Within r2SCAN+rVV10 on rev-vdW-DF2 geometries, an ordered monolayer of the phosphonic acid C4H11O3P (R-PO(OH)2 → RPO3H* + H*, R = butyl, H* on a surface anion) on clean monoclinic HfO2(-111) (surface density 4.58 molecules per nm², 2 in each cell) (remark: not checked against measurements; a proton has passed between the heads, so the equation gives their average form) is found to have a ΔE_rxn per molecule (vs uncoated surface + gas, negative if favourable) of -3.28 eV.
An ordered monolayer of the phosphonic acid C4H11O3P (R-PO(OH)2 → RPO3* + H2, R = butyl) on clean Cu(111) (surface density 5.21 molecules per nm², 2 in each cell) was studied in r2SCAN+rVV10 on rev-vdW-DF2 geometries (remark: not checked against measurements; includes a rearrangement of the surface; without spin, though the layer may be magnetic), where its ΔE_rxn per molecule (vs uncoated surface + gas, negative if favourable) equals -0.78 eV.